Computed values

A Ga-on-Sn substitution in tetragonal rutile tin dioxide (charge +1, spin 1, about C2v symmetry, nucleus: Sn with 6 O at 2.05 to 2.09 Å, 3.57 Å from the atom with the most spin, mean of 4 alike) was studied in PBEsol on HSE06 geometries (remark: not a gapped ground state in this method; the isotropic part lacks core polarization), where its isotropic ¹¹⁹Sn hyperfine coupling a equals 22.5 MHz and its axial ¹¹⁹Sn hyperfine coupling b (A∥ = a + 2b) equals -0.47 MHz.